When Rh-site Mo at the [1-10] symmetric tilt Σ3 (111) grain boundary in CsCl-type RhAl (substituting on the most compressed Rh site, one solute atom per 0.61 nm²) is calculated with r2SCAN (remark: not checked against measurements), the ΔE_seg from a substitutional site in bulk RhAl (negative = attractive) is 0.20 eV. When gaseous BCl3(NH2Me) is calculated with PBE0-D3(BJ), the R(B-Cl), central atom-ligand is 1.828 angstrom, the R(B-N), central atom-ligand is 1.612 angstrom, the intrinsic atomic orbital (IAO) charge of the central B atom is 0.14 e and the atoms-in-molecules (AIM) charge of the central B atom is 2.05 e.